Si•(O₂Si) dangling bond near the Si(110)/SiO₂ boundary, 1.4 Å into the amorphous SiO2 from interface 1, total charge 0, reaction: Si-F + H2O → Si-OH + HF / HISS (remark: one path at one site in one model; the products have a lower arrangement; not checked against measurements) / reaction energy (final less initial state) 1.07 eV
tungsten in Im3̄m, ordered alloy with Sc substituting for 1 of 16 W atoms, neutral W15Sc cell of symmetry Pm-3m, in tension along [100], other stresses relaxed / r2SCAN / volume change (at 15% tensile strain) 5.6 % / volume change (at 17.5% tensile strain) 6.0 % / volume change (at 20% tensile strain) 6.3 %
ordered Hf₀.₅Zr₀.₅O₂ in Pc, pair made of an O self-interstitial and an O self-interstitial, polar orthorhombic phase, Hf and Zr in alternate (001) planes, charge 0, at a 3-fold site of O, C1 symmetry, local vibrational mode: the 2nd highest of 2, mainly a stretch of O-O / r2SCAN (remark: its lab check passed, but had no case like this; the structure may be metastable in r2SCAN) / harmonic wavenumber 932 cm-1 / harmonic wavenumber (¹⁸O in place of ¹⁶O at both of the defect's O) 911 cm-1 / harmonic wavenumber (¹⁸O in place of ¹⁶O at an O 1.46 Å from the defect's O) 904 cm-1
gas-phase dissociative electron attachment e⁻ + Ti(NMe2)3(OSiH3) → Ti(NMe2)2(OSiH3) + NMe2⁻ / B2GP-PLYP-D3(BJ)//ωB97X-D3(BJ) (remark: not checked against measurements) / thermochemical threshold energy at 0 K 3.11 eV
complex of one Hf-site Al dopant and one O vacancy at the (011)-oriented head-to-tail 90° domain wall of polar orthorhombic HfO₂ (Pca21), a twin that exchanges b and c, by the operation (a,c,b), charge +1, defect at (0.5, 0, 0.5) and (0.25, -0.25, 0.75) of the non-polar parent's cell, 3-fold O site, one defect per 74 Å² of wall, wall moving with oxygen staying in its cation tetrahedron / r2SCAN+rVV10 (remark: not checked against measurements; the periodic cell distorts the wall's potential step; the wall slides freely from some places; only estimated from the clean wall's barrier; uncorrected for its images' field, which can attract the wall) / highest overall climb for the wall to pass the defect (easier direction) 0.556 eV / highest overall climb for the wall to pass the defect (harder direction) 1.514 eV
cubic yttrium oxide, pair made of a Zr substitutional on Y and a Zr substitutional on Y, charge -1, spin 1/2, on the Y site with 6 O at a mean 2.28 Å and the Y site with 6 O at a mean 2.28 Å, about C1 symmetry, nucleus: Zr with 6 O at 2.16 to 2.26 Å, part of the defect and with the most spin / r2SCAN on HSE06 geometries (remark: hardly checked against measurements for such a metal; the orbital term is left out, and may be large; the isotropic part lacks core polarization; in a test radical the isotropic part was over 25% off the all-electron value) / axial ⁹¹Zr hyperfine coupling b (A∥ = a + 2b) -8.88 MHz
ZnSnO₃ in non-crystalline form, reaction Zn-O + H2O → Zn-OH + H-O of one molecule with one Zn-O bond, at one 2.06 Å bond picked as typical, with the attacked Zn bonded to 5 O, and the leaving O to 2 Sn and 2 Zn at angles of 104°, 109° and 110° to the bond / r2SCAN on r2SCAN+rVV10 geometries (remark: barely checked against measurements; a learned potential made the glass; other bonds change too; probably about 0.2 eV too low, to judge by coupled cluster on molecules; the search is unsure in glasses with a metal; the highest of 2 saddles; the H passes by way of another atom; a higher saddle may lie on the way) / activation barrier (from the molecule's lowest state beside the bond) 0.34 eV
Ta₄N₅ in I4/m, Re substitutional on Ta, rich limits set by the pure elements or spontaneous vacancies, ignoring other compounds / optB86b-vdW on r2SCAN geometries (remark: not checked against measurements) / solution energy (Ta-rich, Re from bulk Re) 3.38 eV / solution energy (N-rich, Re from bulk Re) 0.82 eV
amorphous In2O3, In atom (bonded to 5 O; 3.37 Å from the defect) at an O vacancy holding one H (charge +1; as H on metal; the missing O was bonded to 4 In; nearest metals In at 1.9 Å, In at 2.2 Å, In at 2.2 Å, In at 2.7 Å and In at 3.4 Å) / HSE06 on r2SCAN geometries (remark: such values missed their lab check, which had only other elements; a learned potential made the glass) / quadrupole coupling C_Q of ¹¹⁵In 345 MHz
amorphous SiO2 with 4.1 OH per nm², band of the umbrella of CH3 bonded to N (2 modes per cell) at the reacting site before the step O-H* + (O)2Hf(C5H5)(NMe2)* → (O)3Hf(C5H5)* + HNMe2 (earlier: HfCp(NMe2)3 binds at O-H and loses NMe2 as HNMe2, then the grafted group loses NMe2 as HNMe2 to another O-H), 1.5 nm² cell / PBEsol (remark: not checked against measurements; one small patch, and a learned potential made the glass; rough, from few k-points) / infrared intensity (per cell, summed over both in-plane directions) 2.0 km/mol
unfunctionalized GaN(101̄0), ordered monolayer of the thiol C10H5F17S (R-SH → RS* + H*, R = 1H,1H,2H,2H-perfluorodecyl, H* on a surface anion), 2.03 molecules per nm², 1 per cell / rev-vdW-DF2 (remark: this kind of calculation missed its lab check; such changes were mostly too negative) / change in work function on coating (the step in the vacuum level, with no band bending) 0.15 eV
gallium phosphide, Ag substitutional on Ga, charge -2, atom: P with 3 Ga at 2.30 to 2.31 Å and 1 Ag at 2.43 Å, 2.4 Å from the defect / r2SCAN / Bader charge of P (ground state) -0.72 e / change in the Bader charge of P (from the perfect crystal) 0.08 e
rutile-phase GeO₂ (space group P42/mnm) with 6.25% of the Ge atoms replaced by W (2.2×10²¹ cm⁻³), periodic array of neutral dopants, at the undoped r2SCAN lattice, site symmetry mmm / r2SCAN (remark: not checked against measurements; another form is close in energy, and other methods may prefer it; dopant states pin the Fermi level, so the carrier count is an estimate) / change from spin-orbit coupling in the Fermi level's depth in the band (undoped host with as many electrons in rigid bands) 0.000 eV
amorphous Ga-Zn oxide (Ga:Zn = 1:5), O atom (neighbours Zn at 1.87 Å (which has 4 O), Ga at 1.87 Å (3 O), Zn at 1.91 Å (4 O); 2.42 Å from the defect) at an O vacancy (charge 0; the missing O was bonded to 1 Ga and 3 Zn; nearest metals Ga at 1.5 Å, Zn at 1.6 Å, Zn at 2.7 Å, Zn at 2.8 Å and Zn at 3.1 Å) / LAK on r2SCAN geometries (remark: such values missed their lab check; a learned potential made the glass) / quadrupole coupling C_Q of ¹⁷O 4.16 MHz / field-gradient asymmetry η 0.41
gallium dangling bond back-bonded to three N atoms with an O atom added, near the interface of Si₃N₄ on the polar faces of GaN, 0.6 Å into the GaN from interface 1, the Ga face, (0001), of GaN against Si3N4 / HISS (remark: one site in one model; shallow levels aren't counted; a lower structure may be missing; the passivant also bonds to other atoms; the defect moves or rebonds away from this site) / stable charge with the Fermi level at the VBM of GaN 1 e / stable charge with the Fermi level at the CBM of GaN -1 e
amorphous 4:1:1 indium-gallium-zinc oxide, O atom (neighbours Zn at 2.02 Å (which has 4 O), In at 2.08 Å (5 O), In at 2.09 Å (6 O); 2.38 Å from the defect) at interstitial H (charge -1; as H on metal; nearest metals In at 1.8 Å, Zn at 2.0 Å, In at 2.6 Å, Ga at 3.0 Å and Ga at 3.2 Å) / r2SCAN (remark: not checked against measurements; a learned potential made the glass; usually not the lowest form at this charge; without the cell's charged background, about 0.2 eV higher per unit of positive charge; with the core hole its sign may differ) / initial-state O 1s binding-energy shift (relative to its element's mean in the defect-free film) -0.63 eV / initial-state O 1s binding-energy shift (relative to the same atom without the defect) -0.30 eV
(100) surface of Si₀.₅Ge₀.₅ with each dimer capped by OH at silicon and H at germanium, the groups alternating sides along the row, surface O atom (bonded to H and Si, and to Hf of the adsorbate; level with the adsorbate-free surface's top heavy atom) beside intact adsorbed HfCl4, coverage 0.82 per nm² / r2SCAN on r2SCAN+rVV10 geometries (remark: one random arrangement of the alloy) / Bader charge of O (ground state) -1.48 e / Bader charge of O (with the core hole, counting its charge) -0.93 e
TaN(001)–amorphous HfO₂–TaN(001) junction with O added at an areal density of 4.8 nm⁻², N atom (bonded to 5 Ta at 2.10 to 2.23 Å; 3.1 Å from the defect's centre; in the electrode's outer plane) at Si on Hf's site (3.0 Å into the amorphous HfO2 from the electrode's outer plane) in a stack / r2SCAN ΔSCF (remark: atoms' shifts narrowly missed their lab check; one small model of the interface; the stack has a lower, rebuilt form; includes a wider rearrangement of the stack) / core-level N 1s binding-energy shift (relative to the same atom without the defect) 0.05 eV
single Mo atom adsorbed on the pristine β-Si₃N₄(0001) surface / transition-state theory on r2SCAN+rVV10 (remark: this method missed its lab check on barriers; the search for paths was incomplete; a lower route may have been missed; the surface is metastable, as it has a lower form) / rate per path of hopping in the easiest direction (25 °C) 9.4e-32 s⁻¹ / rate per path of hopping in the easiest direction (100 °C) 5.6e-23 s⁻¹ / rate per path of hopping in the easiest direction (250 °C) 5.6e-13 s⁻¹ / rate per path of hopping in the easiest direction (400 °C) 2e-07 s⁻¹
RuTi in Pm3̄m, Zn diffusing by the vacancy mechanism, on Ru's site, paired with a vacancy of Ru / RPBE on r2SCAN geometries (remark: not checked against measurements) / solute-vacancy binding energy (positive if they attract) 0.03 eV
gaseous Ag(Me-amd), name: (N,N'-dimethylacetamidinato)silver / CCSD(T)//ωB97X-D3(BJ) (remark: not checked against measurements) / vertical ionization energy 6.88 eV / adiabatic ionization energy 6.71 eV / vertical electron affinity 0.59 eV / adiabatic electron affinity (the anion is rearranged) 0.98 eV / anion vertical detachment energy (the anion is rearranged) 1.64 eV
reaction Ni(iPr-dad)2(g) + 6 N2H4(g) → Ni(s) + 16 HCN(g) + 20 H2(g), iPr-dad: 1,4-diisopropyl-1,4-diazabutadiene / ωB97M-V with measured sublimation enthalpies (remark: this method missed its lab check) / reaction enthalpy at 298 K 17.79 eV
amorphous Ga-Zn oxide (Ga:Zn = 1:1), O atom (of a hydroxyl; neighbours Ga at 1.89 Å (which has 4 O), Zn at 2.01 Å (4 O), Zn at 2.25 Å (4 O); H at 1.011 Å; 1.01 Å from the defect) at interstitial H (charge +1; as a hydroxyl; nearest metals Ga at 2.3 Å, Zn at 2.4 Å, Zn at 2.5 Å, Ga at 2.7 Å and Ga at 2.8 Å) / HSE06 ΔSCF on r2SCAN geometries (remark: a learned potential made the glass; without the cell's charged background, about 0.2 eV higher per unit of positive charge) / core-level O 1s binding-energy shift (relative to its element's mean in the defect-free film) 1.54 eV
bare Co(0001) surface, surface Co atom (bonded to 9 Co, and to B of the adsorbate; level with the adsorbate-free surface's top heavy atom) beside the adsorbed product of the step B2H6 → H* + B2H5* (B2H6 dissociates at its B-H bond), coverage 1.19 per nm² / r2SCAN ΔSCF on r2SCAN+rVV10 geometries (remark: its lab check passed, but had no case like this; its calibration, in a metal, may not carry over; the product may have lower forms; about the mean of a spin-split line) / core-level Co 2p3/2 binding energy (from the Fermi level, calibrated to one measured line) 778.36 eV